First-principles data

rhombohedral Na2InBiI6 (R3, #146) / r²SCAN (remark: doubtful) / mean electron effective mass: 0.64 electron masses
RbPbCl3 (R-3), +0.8% biaxial strain in the (11-20) plane / SevenNet-0+D3(BJ) (machine-learned potential) / volume: 34.8 Å³ per atom
monoclinic ZnHgAs2P2 (C2, #5), C2 order with 83% unlike pairs / PET-MAD-S 1.6 (machine-learned potential) / volume: 22.3 Å³ per atom
orthorhombic Ta2W3Pb (Cmmm, #65) / PET-OMAD-S (machine-learned potential) / volume: 17.3 Å³ per atom
rhombohedral In5N3P2 (R3m, #160) / HSE06 / calculated band gap: 0.00 eV
orthorhombic TaV2Ni6Zn3 (Cmmm, #65) / HSE06 / calculated band gap: 0.00 eV
Mo5S2Se4Te4 (P3m1) / PBEsol+DMFT / largest lasting moment of a d shell in the paramagnet: 0.196 μB / largest instantaneous moment of a d shell: 1.819 μB / mass enhancement of the quasiparticles: 1.137
FePtCu (Imm2), spins parallel / WC / volume: 12.9 Å³ per atom
orthorhombic Pt2CoSi (Fmmm, #69) / PET-OMat-S (machine-learned potential) / shear modulus (Hill average): 69.39 GPa / Young's modulus (Hill average): 187.2 GPa / Poisson's ratio (Hill average): 0.349 / longitudinal speed of sound in a polycrystal: 4.532 km/s / transverse speed of sound in a polycrystal: 2.182 km/s / elastic Debye temperature: 306.0 K
HfTiSe4 (C2/m) / LDA / calculated band gap: 0.00 eV
rhombohedral Ti4Mo (R-3m, #166) / EAM (force field) / shear modulus (Hill average): 47.38 GPa / Young's modulus (Hill average): 126.3 GPa / elastic constant C11: 219.8 GPa / elastic constant C12: 93.80 GPa / elastic constant C13: 67.93 GPa / elastic constant C33: 233.5 GPa
tetragonal Pd9AgBi2 (P4/mmm, #123) / r²SCAN / volume: 16.6 Å³ per atom
Ag4Cu2Sn2SOTe6 (Cm) / MACE-MPA-0 (machine-learned potential) / volume: 28.0 Å³ per atom
AgHg2InSe2S2 (Cm) / r²SCAN / energy relative to the Fmm2 order: -1.520 meV/atom
orthorhombic HfV5 (Cmmm, #65) / HSE12s / density of states within about 0.2 eV of the Fermi level: 1.208 states/eV per atom
rhombohedral SrPtCuZn (R3m, #160) / HSE06 / lowest optical phonon at the zone centre (negative if imaginary): 68.00 cm⁻¹